{"compound": "dehydrated amorphous SiO₂ with strained, exposed Si sites and 1.4 free OH/nm²", "system": "C atom (bonded to 3 H and C) of intact adsorbed EtOH, surface coverage 0.69 nm⁻²", "method": "PBEsol ΔSCF on r2SCAN+rVV10 geometries", "remark": "not checked against measurements; one small patch, and a learned potential made the glass; the surface is metastable, as it has a lower form", "core-level C 1s binding-energy shift (relative to C bonded to 3 H and C in gaseous EtOH) [eV]": 0.59}